Simulation summary

GaIn$_{2}$AlP$_{3}$As (space group No. 8) was studied in r2SCAN meta-GGA (remark: doubtful: it includes the strain energy of another functional's geometry), where its ΔE$_{mix}$ vs. Cm In$_{3}$GaP$_{3}$As and Cm Al$_{3}$GaP$_{3}$As equals -0.353 meV per atom.